DFT results

formula & system & theory & remark & distance from Ti to its nearest bonded N neighbour [Å] & longest Ti–N bond [Å] & length of the Ti-O bond to the adsorbed species [Å] \\
\hline
clean TiN(100) & surface Ti atom (bonded to 5 N, and to O of the adsorbate; 0.5 Å above the adsorbate-free surface's top heavy atom) beside reacted N2O (split into N2 (on Ti) and O (on Ti)), coverage = 0.86/nm2 & r2SCAN+rVV10 & other products may be lower & 2.18 & 2.63 & 1.64 \\